{"formula": "tetragonal (P4mm) PbZr0.5Ti0.5O3(001) sandwiched between short-circuited Ir(001) electrodes", "case": "16 cation planes thick, ending in (Zr,Ti)O2 below and PbO above, ordered alloy, fcc Ir strained to fit the film, abrupt single-domain model, polarized toward the top interface", "xc": "LDA on r2SCAN+rVV10 geometries", "remark": "the same calculation in HSE06 missed its lab check", "conduction-band offset from the electrode Fermi level (P away from the interface) [eV]": 0.92, "n-type Schottky barrier with polarisation pointing towards the interface [eV]": 1.11, "Schottky barrier for holes Φ_Bp (P away from the contact) [eV]": 1.41, "hole Schottky barrier height with polarization pointing toward the interface [eV]": 1.22}
{"formula": "HfZrO4", "sg": "P-1", "case": "Ga on Hf's site, an ordered alloy", "xc": "r2SCAN", "shortest Ga–O bond length, q = +1 [angstrom]": 1.93, "Ga displacement from the ideal lattice site, charge state +1 [angstrom]": 0.16}
{"formula": "oxygen vacancy near the interface of (0001)-oriented Al0.25Ga0.75N with Al2O3", "case": "Ga-face (0001) Al0.25Ga0.75N against a-Al2O3, interface 1, 0.8 Å into the amorphous side, local environment 2 Al + 1 Ga", "xc": "HSE06", "remark": "one site in one model; a metastable level; this method missed its lab check", "E_t − E_v (+1/0), Al0.25Ga0.75N [eV]": 2.04, "E_CBM(Al0.25Ga0.75N) − ε(+1/0) [eV]": 1.67, "+1/0 trap level above the valence band edge of amorphous Al2O3 [eV]": 2.34, "(+1/0) charge transition level below the CBM of amorphous Al2O3 [eV]": 3.10}
{"formula": "In-Ga-Zn oxide (amorphous, 2:3:1 metal atomic ratio)", "case": "O atom (neighbours Ga at 1.86 Å (which has 4 O), Zn at 2.15 Å (5 O), In at 2.19 Å (5 O), In at 2.23 Å (6 O); 3.33 Å from the defect) at an O vacancy (charge 0; the missing O was bonded to 2 In and 2 Ga; nearest metals Ga at 1.7 Å, In at 1.9 Å, Ga at 2.6 Å, In at 2.7 Å and Ga at 3.6 Å)", "xc": "HSE06 ΔSCF on r2SCAN geometries", "remark": "not checked against measurements; a learned potential made the glass", "O 1s core-level binding energy shift relative to the O average in the defect-free film [eV]": -0.61}
{"formula": "amorphous Ga-Zn oxide (Ga:Zn = 2:1)", "case": "O atom (bonded to 2 Ga and 1 Zn; 3.20 Å from the defect) at an O vacancy (charge +2; the missing O was bonded to 2 Ga and 1 Zn; nearest metals Zn at 2.6 Å, Zn at 3.0 Å, Ga at 3.1 Å, Ga at 3.2 Å and Ga at 3.6 Å)", "xc": "r2SCAN", "remark": "such values missed their lab check; a learned potential made the glass", "oxygen-17 quadrupolar coupling C_Q [MHz]": 5.69, "electric field gradient asymmetry parameter": 0.52}
{"formula": "step TaI* → Ta* + I* on the Si-terminated TaSi2(10-12) surface with a Si precoverage of 15.7 nm⁻²", "case": "1.53 nm² of surface per periodic cell", "xc": "r2SCAN+rVV10//rev-vdW-DF2", "remark": "this method puts whole depositions too far uphill; the surface itself rearranges; the layer rearranges into a lower form than its reference; an adsorbed state may be short-lived; the layer is metastable", "reaction energy for separately adsorbed reactants and products [eV]": 0.68}
{"formula": "HCl attack on a ScF2(H2O)-NHSc(OH)2(H2O) cluster representing ScN with Sc–N bond rupture in aqueous medium", "case": "microsolvated by 3 additional H2O, c(preassociated etchant) = 1 mol/L, entering ligand first adds to the metal center", "xc": "LC-ωPBE-D3(BJ)/SMD//B3LYP-D4", "remark": "this method missed its lab check; the change with temperature is unreliable; the metal has fewer neighbors than in many solids, so may react far more easily than its film; the metal may hold too few waters; ωB97M-V's barriers on metals are below measured ones; forms with a further bridge, which can be much lower, were left out", "base-10 logarithm of the per-bond Eyring rate in s⁻¹ at 80 °C and a pre-associated etchant concentration of 1 mol L⁻¹": 4.4}
{"formula": "clean β-Si3N4 (0001) surface after reconstruction", "case": "one impact of a neutral 25 eV Ar atom, incidence angle 0° from the normal, aiming point displaced 0.1 Å from the centre of the widest gap between the outermost atoms, closest approach of the incident line 0.24 Å to N 1.7 Å down and 1.54 Å to Si 1.9 Å down from the top, substrate temperature 0 K, depths taken below the uppermost host atom, with negative values above it", "xc": "r2SCAN molecular dynamics", "remark": "one trajectory, not a mean", "ΔE_pot at 70.8 fs [eV]": 16.52, "ΔE_pot at 98.5 fs [eV]": 11.85, "ΔE_pot at 135 fs [eV]": 6.79, "ΔE_pot at 151.8 fs [eV]": 6.30, "ΔE_pot at 167.9 fs [eV]": 6.83, "ΔE_pot at 201.4 fs [eV]": 4.38}
{"formula": "hydroxylated m-HfO2(-111) with 2.3 terminal OH, 2.3 bridging OH and 2.3 H2O per nm²", "case": "C atom (bonded to 3 H and N; one of 8 alike) of intact adsorbed Hf(NMe2)4, θ = 0.76 nm⁻²", "xc": "HSE06 ΔSCF on r2SCAN+rVV10 geometries", "remark": "not checked against measurements; at best metastable, as a reacted form is lower; a bond of the surface opens", "carbon 1s core-electron binding-energy shift relative to C bonded to 3 H and N in gaseous Hf(NMe2)4, averaged over 8 such atoms [eV]": -0.85}
{"formula": "amorphous In-Ga-Zn oxide (In:Ga:Zn = 1:3:6)", "case": "O atom (neighbours Ga at 1.86 Å (which has 3 O), Zn at 1.93 Å (5 O), Zn at 1.99 Å (4 O); 3.92 Å from the defect) at an O vacancy holding one H (charge 0; as H on metal; the missing O was bonded to 2 Ga and 2 Zn; nearest metals Ga at 1.8 Å, Ga at 2.1 Å, Zn at 2.5 Å, Zn at 2.9 Å and Zn at 2.9 Å)", "xc": "HSE06 on r2SCAN geometries", "remark": "not checked against measurements; a learned potential made the glass; this form is never the stable one in HSE06", "isotropic ¹⁷O hyperfine constant a_iso [MHz]": -64.0, "smallest-magnitude principal value of the ¹⁷O hyperfine tensor [MHz]": -49.2, "intermediate-magnitude principal component of the oxygen-17 hyperfine interaction [MHz]": -49.4, "largest-magnitude principal value of the ¹⁷O hyperfine tensor [MHz]": -93.3}
{"formula": "the first transition state in the aqueous cleavage of the Si-N bond of SiF2-NH in the ring SiF2NH(SiH2NH) (a cluster model of silicon nitride) by water", "case": "3 further explicit waters, in pure water, associative path; at this point: Si-O forms", "xc": "ωB97M-V/SMD//B3LYP-D4", "Wiberg bond order between the central Si and the leaving N": 0.75, "partial charge on the central Si from IAO population analysis [e]": 1.91, "IAO atomic charge on the departing N atom [e]": -1.22, "Wiberg bond index (WBI) for the incipient Si–O bond": 0.17}
{"formula": "Si(100)-(2×1):H surface (initially one H per dimer atom) with HCl added at a coverage of 5.1 nm⁻²", "case": "recoil ejection of Cl from the surface, outward normal impulse on an outermost chlorine atom bound to 1 surface silicon atom, recoil energy 4.585 eV, one trajectory in a 1.18 nm² simulation cell at 0 K", "xc": "r2SCAN molecular dynamics", "off-normal angle of the Cl3Si trajectory as it gets clear of the surface [deg]": 54, "translational kinetic energy of Cl3Si parallel to the surface at the moment of escape [eV]": 0.13, "KE_rot + KE_vib of Cl3Si as it clears the surface [eV]": 0.91, "instantaneous kinetic energy of the substrate atoms as the Cl3Si breaks clear [eV]": 0.26, "max. displacement in the slab as the Cl3Si group gets clear [angstrom]": 1.43}
{"formula": "gas-phase formation of SiCl3OCH2CH3 and HCl from SiCl4 and CH3CH2OH by protonolysis", "xc": "ωB97X-D3(BJ)", "length of the newly formed H–Cl bond in the second product [angstrom]": 1.28, "H–Cl Mayer bond order in the second product (new bond)": 0.99}
{"formula": "SiO2 (amorphous, 4.1 surface OH per nm²)", "case": "Zn atom (bonded to 2 O of the surface) of the adsorbed product of the step O-H* + O-Zn(OH)* → (O)2Zn* + H2O (earlier: ZnMe2 binds at O-H and loses Me as CH4, then H2O replaces the grafted group's Me with OH, releasing CH4), θ = 0.69 nm⁻²", "xc": "HSE06 ΔSCF on r2SCAN+rVV10 geometries", "remark": "not checked against measurements; one small patch, and a learned potential made the glass; the surface is metastable, as it has a lower form; the product may have lower forms", "core-level Zn 2p3/2 binding-energy shift (relative to Zn bonded to 2 C in gaseous ZnMe2) [eV]": 0.47}
{"formula": "the reaction HBr* → Br* + H* on Al-terminated D023-ZrAl3(110)", "xc": "RPBE//rev-vdW-DF2", "remark": "not checked against measurements", "reaction energy for separately adsorbed reactants and products [eV]": -1.81}
{"formula": "the gas-phase dissociative ionization e⁻ + WO2(OtBu)2 → WO(OtBu)2⁺ + O + 2 e⁻", "xc": "PBE0-D3(BJ)//ωB97X-D3(BJ)", "remark": "not checked against measurements", "thermodynamic threshold energy at 0 K [eV]": 13.63}
{"formula": "Y on Al's site in a stack of amorphous Al2O3 between Ru(0001) electrodes", "case": "interface 1, 2.4 Å from the electrode's outermost plane, site bonded to 3 O and 2 Ru, 10.5×10¹³ /cm²", "xc": "HSE06", "remark": "one site in one model; run without spin", "Bader electron transfer from the defect to the electrode": 0.07, "net Bader charge of the Y atom [e]": 2.05}
{"formula": "the reactant complex of the gas-phase protolysis Sn(OH)Cl3 + H2O → Sn(OH)2Cl2 + HCl", "case": "singlet", "xc": "PBE0-D3(BJ)//ωB97X-D3(BJ)", "remark": "not checked against measurements", "enthalpy at 298 K with respect to the infinitely separated reactants [kJ mol⁻¹]": -40.4}
{"formula": "In2O3 in the amorphous state", "case": "O atom (bonded to 4 In; to 3 In without the defect; 3.19 Å from the defect) at an O vacancy holding one H (charge +1; as H on metal; the missing O was bonded to 3 In; nearest metals In at 2.1 Å, In at 2.2 Å, In at 2.3 Å, In at 3.1 Å and In at 3.2 Å)", "xc": "LAK on r2SCAN geometries", "remark": "such values missed their lab check; a learned potential made the glass; the sign means little, as η is near 1", "oxygen-17 quadrupolar coupling C_Q [MHz]": -1.99}
{"formula": "rutile (TiO2)", "case": "Ni-on-Ti substitution (Ni_Ti), charge +2, spin 1, about Cs symmetry, nucleus: O with 3 Ti at 1.93 to 2.04 Å, 2.75 Å from the atom with the most spin", "xc": "DD-PBE0 on HSE06 geometries", "remark": "a lower, rearranged state exists; the ground state is unsure", "¹⁷O A_iso [MHz]": -4.30, "uniaxial hyperfine constant b of the oxygen-17 nucleus (A∥ = a + 2b) [MHz]": 2.62, "nuclear quadrupole coupling constant of ¹⁷O [MHz]": -1.59, "local spin population from Voronoi analysis [electrons]": 0.057}
{"formula": "hydroxylated (0001) surface of α-Al2O3 at a bridging OH coverage of 15.3 nm⁻²", "case": "band of the Hf-O stretch of O bonded to two Al and Hf (mixed with the Al-O stretch of O bonded to two Al and Hf; one mode per cell) at the reacting site after the step O-H* + HfI4 → O-HfI3* + HI, cell covering 1.4 square nanometres", "xc": "r2SCAN+rVV10", "remark": "such values missed their lab check in r2SCAN+rVV10; the product may have lower forms", "harmonic wavenumber [cm-1]": 771, "harmonic freq. (deuterated, H → D) [cm-1]": 769}
{"formula": "gaseous BCl2(AsH3)", "case": "name: (arsine)dichloroboron", "xc": "binary-encounter-Bethe (BEB) theory on G0W0 levels//ωB97X-D3(BJ)", "remark": "this method missed its lab check", "maximum total electron-impact ionization cross section [Å²]": 14.9}
{"formula": "amorphous ternary oxide containing indium and zinc in a mole ratio of 1 to 3", "case": "O atom (bonded to 2 In and 2 Zn at 1.95 to 2.31 Å), no defects, quench #7", "xc": "r2SCAN with semicore states", "remark": "such values missed their lab check; a learned potential made the glass", "oxygen-17 quadrupolar coupling C_Q [MHz]": 1.75}
{"formula": "TiN(111), with a full layer of NH in the places of the next N", "case": "C atom (in C6H18N3Ti; bonded to 2 H, N and C; one of 2 alike) of the adsorbed product of the step N-Ti(NEtMe)3* + NH3 → N-Ti(NH2)(NEtMe)2* + HNEtMe (earlier: Ti(NEtMe)4 binds at N-H and loses NEtMe as HNEtMe), coverage 1.08 per nm²", "xc": "r2SCAN on r2SCAN+rVV10 geometries", "remark": "an idealized termination; the product may have lower forms; the hole is probably overscreened in this small cell", "net Bader charge of the core-ionized carbon atom, core-hole charge included [e]": -0.72, "change in adsorbate Bader electron population from the ground state to the core-hole state (overestimates electron transfer)": 0.52}